DFT results

crystal & symmetry & method & hole mass (harmonic mean over directions) [m_e] \\
\hline
MgZn$_{5}$O$_{6}$ & P31m, trigonal & r2SCAN & 0.731 \\